Computed values

formula & system & theory & remark & FS segregation energy with the solute staying at the site exposed by cleavage, substitutional site in bulk Al as zero (negative = bound) [eV] \\
\hline
Bi at the Σ7 symmetric tilt GB with (321) boundary plane and [$\bar{1}$11] rotation axis in fcc Al & Γ = 1/1.19 atoms/nm² & DFT (r2SCAN) & not checked against measurements & -2.13 \\